Computed values

Q: What does DFT (PBE) give for intermetallic FeAg$_{3}$ (Pmm2, no. 25)?
A: The net spin moment is 0.74 μB/atom.

Task: estimate the DFT (r2SCAN) result for scandium manganese oxide (Sc$_{2}$Mn$_{3}$O$_{8}$) (Cmce, no. 64).
Answer: net spin moment 0.85 μB/atom

Task: estimate the hybrid DFT (HSE06) result for titanium niobium oxide (TiNbO$_{4}$) (I$\bar{4}$m2, no. 119) (+1.2% biaxial strain in the (001) plane).
Answer: net spin moment 0.15 μB/atom

Task: estimate the LAK result for rhodochrosite (manganous carbonate) (-3% biaxial strain in the (0001) plane).
Answer: net spin moment 0.00 μB/atom

Task: estimate the DFT (PBE) result for strontium calcium vanadium oxide (SrCaVO$_{4}$) (I4mm, no. 107).
Answer: net spin moment 0.12 μB/atom

Task: estimate the DFT (r2SCAN) result for corundum-type divanadium trioxide (+3% uniaxial strain along [0001]).
Answer: net spin moment 0.80 μB/atom

Q: What does DFT (r2SCAN) give for potassium manganese tin fluoride (KMnSnF$_{7}$) (Cmcm, no. 63)?
A: The net spin moment is 0.00 μB/atom.

Task: estimate the DFT (LDA) result for cobalt nickel silicide (CoNiSi$_{2}$) (Pmm2, no. 25).
Answer: net spin moment 0.00 μB/atom

Task: estimate the DFT (LDA) result for ilmenite-type manganese metagermanate.
Answer: net spin moment 0.00 μB/atom

Task: estimate the DFT (r2SCAN) result for tetragonal KFeBr4 (P4/mmm).
Answer: net spin moment 0.00 μB/atom

Task: estimate the PW91 result for Sr2Fe2OS2F2 (I4/mmm).
Answer: net spin moment 0.75 μB/atom

Q: What does PBE+U give for ilmenite-type MnSnO3 (R-3)?
A: The net spin moment is 0.00 μB/atom.

Q: What does SCAN give for zirconium manganese aluminum arsenide (ZrMn$_{6}$Al$_{3}$As$_{3}$) (P$\bar{6}$m2, no. 187)?
A: The net spin moment is 1.02 μB/atom.

Q: What does LDA+U give for potassium magnesium chromium fluoride (K$_{2}$MgCrF$_{6}$) (I4/mmm, no. 139)?
A: The net spin moment is 0.40 μB/atom.

Task: estimate the DFT (PBE) result for intermetallic Co$_{3}$Cu$_{2}$ (C2/m, no. 12) (-0.8% biaxial strain in the (100) plane).
Answer: net spin moment 0.96 μB/atom

Q: What does AM05 give for Sr2ZrRuO6 (I4/m)?
A: The net spin moment is 0.20 μB/atom.

Q: What does PBE+U give for europium palladium silver phosphide (Eu$_{3}$Pd$_{12}$Ag$_{8}$P$_{6}$) (Fm$\bar{3}$m, no. 225)?
A: The net spin moment is 0.73 μB/atom.

Q: What does PBE+U give for Rb2Co3HfF12 (R-3m)?
A: The net spin moment is 0.17 μB/atom.

Task: estimate the LDA+U result for rhombohedral bismuth iron oxide (R3c, no. 161) (+3% uniaxial strain along [0001]) (remark: not the ground state).
Answer: net spin moment 1.00 μB/atom
Experiment gives BiFeO3 (perovskite) a saturation moment per atom of 0.01 μB (in a saturating field, 5 K, weak ferromagnetism of canted antiferromagnet, epitaxial film, SQUID magnetometry).

Q: What does DFT (LDA) give for iron tin germanide (Fe$_{4}$SnGe$_{7}$) (Amm2, no. 38) (-1% biaxial strain in the (100) plane)?
A: The net spin moment is 0.40 μB/atom.

Task: estimate the PBE+U result for K$_{2}$Mn$_{2}$O$_{3}$F$_{2}$ (C2/m, no. 12).
Answer: net spin moment 0.89 μB/atom

Task: estimate the SCAN result for antiperovskite Co$_{3}$SnC (Pm$\bar{3}$m, no. 221) (spins ferromagnetic).
Answer: net spin moment 0.59 μB/atom

Q: What does LAK give for intermetallic Mn$_{2}$PtPd$_{3}$Ni$_{6}$ (Pmm2, no. 25)?
A: The net spin moment is 1.15 μB/atom.

Task: estimate the DFT (PBEsol) result for indium iron oxide (InFeO$_{3}$) (Pm$\bar{3}$m, no. 221).
Answer: net spin moment 0.56 μB/atom